DFT results

We ran r²SCAN on Mg2Pd5Ag3Au2 (space group Cm, monoclinic) (at 7.5 GPa) and found that its cell volume per atom is 15 Å^3/atom. We ran r²SCAN on WCu3 (space group Fm-3m, cubic) (-1.2% biaxial strain in the (001) plane) (remark: doubtful: the average over energy may be far from the value at the Fermi level itself, and can even change the other way) and found that its density of states N(E) averaged over approximately EF ± 0.2 eV is 0.560 states/eV per atom. We ran r²SCAN on CaAg2S2 (space group P-3m1) (at 5 GPa) and found that its E_onset (α = 10 μm⁻¹) is 3.356 eV, its reflectance at 589 nm is 22.19 %, its real part of the complex refractive index at 589 nm is 2.762, its extinction coefficient at 589 nm is 0.214, its real part of the complex refractive index at 193 nm is 2.126 and its extinction coefficient at 193 nm is 1.619. When Hg3Zn2S5 (space group I-4m2, tetragonal) (-0.5% uniaxial strain along [001]) is calculated with PBEsol (remark: doubtful: the gap is so narrow that the bands may be inverted), the hole effective mass mh* harmonically averaged over directions is 0.090 m_0. We ran r²SCAN+rVV10 on MnC18N5H16O4 (space group P-1) and found that its max. atomic spin moment ms is 3.345 Bohr magnetons. We ran HSE06 on 8H-zinc(II) sulfide (space group P63mc, hexagonal) (-2.4% biaxial strain in the (11-20) plane) and found that its calculated band gap is 3.4 eV. Experimentally, unstrained ZnS (8H, P63mc) has a band gap of 3.83 eV. We ran PBEsol on CsCrTe2 (space group R3m, rhombohedral) and found that its formation enthalpy is -0.5 eV per atom. We ran SevenNet-0 (machine-learned potential) on Cs2AlGaC4O12 (space group P-1, triclinic) and found that its cell volume per atom is 14 Å^3/atom.